First-principles data

hydrogenated amorphous silicon carbonitride (SiCN:H) with 21% H (modelled as Si46N32C26H28), reaction Si-N + NH3 → Si-NH2 + H-N of one molecule with one Si-N bond, at one 1.73 Å bond picked as typical, with the attacked Si bonded to 1 H, 2 N and 1 C, and the leaving N to 3 Si at angles of 123° and 126° to the bond; r²SCAN+rVV10 (remark: the glass is a bond-switching model; this glass's gap and easiest reactions may be those of defects; the attacked bond doesn't fully break); zero-point correction to the transition-state energy (relative to the free gas and the empty glass): 0.03 eV